Calculated properties

| crystal | symmetry | system | method | result |
|---|---|---|---|---|
| periclase (magnesia) | - | Ag<sub>Mg</sub>, charge 0, spin 1/2, about D4h symmetry | r2SCAN on HSE06 geometries | total spin population on the Ag atoms 0.46 electrons; total spin population on the Mg atoms 0.01 electrons; total spin population on the O atoms 0.53 electrons |
| alpha-Al2O3 | R-3c | interstitial Ag, charge +2, spin 1/2, about Ci symmetry | DFT-HSE06 | total spin population on the Ag atoms 0.46 electrons; total spin population on the Al atoms -0.01 electrons; total spin population on the O atoms 0.55 electrons |
| rutile titania | - | Ag<sub>Ti</sub>, spin-1/2 defect with charge -2, near-C_2h configuration | DD-PBE0 on HSE06 geometries | total spin population on the Ag atoms 0.49 electrons; total spin population on the O atoms 0.45 electrons; total spin population on the Ti atoms 0.06 electrons |